Calculated properties

Compound & Symmetry & System & Method & Remark & Result \\
\hline
RuCo & Pm-3m & - & PBEsol & - & mean atomic volume 12.0 Å^3/atom \\
Al$_3$P$_2$As & P3m1 & - & PET-OMat-S (machine-learned potential) & - & mean atomic volume 21.7 Å^3/atom \\
NbW$_6$ & C2/m & +1% (001) biaxial strain & GFN1-xTB (tight binding) & - & strain energy per atom 6.241 meV per atom; half-trace of the in-plane stress tensor (compression negative) 5.768 GPa \\
ordered TaGe$_{0.5}$Si$_{1.5}$ & C2 & - & r2SCAN & doubtful: it includes the strain energy of another functional's geometry & heat of formation -0.32 eV per atom \\
cerussite (PbCO3) & Pnma & on the lattice of CaCO3 & SCAN & - & reciprocal of the direction-averaged inverse hole effective mass 0.732 m₀ \\
Sc$_4$CuAgAl$_2$ & P4/mmm & -2% (001) biaxial strain & LDA & - & DOS within ~0.2 eV of E$_F$ 0.906 states/eV per atom; strain energy per atom 3.588 meV per atom; half-trace of the in-plane stress tensor (compression negative) -1.484 GPa \\
TaSTe & R3m & on the lattice of ReSTe & r2SCAN+D3(BJ) & - & DOS within ~0.2 eV of E$_F$ 1.474 states/eV per atom; average electron speed at the Fermi level 1.702 10⁵ m/s \\
InGaAlAs$_3$ & P3m1 & - & PET-MAD-S 1.6+D3(BJ) (machine-learned potential) & - & bulk modulus B$_0$ 64 GPa \\